Sn$_{2}$MgSb$_{2}$ (space group Cmc2$_{1}$, orthorhombic) / r2SCAN+rVV10 / ρ 5.89 g/cm3 / formation energy with respect to competing phases 140 meV per atom / E$_{coh}$ 2.90 eV atom⁻¹ / total density of states (TDOS) at E$_{F}$ 0.21 per eV per atom
MoIr$_{7}$N$_{16}$ (space group P1, triclinic) / r2SCAN meta-GGA / ρ 12.45 g/cm3 / formation energy with respect to competing phases 361 meV per atom / E$_{coh}$ 5.20 eV atom⁻¹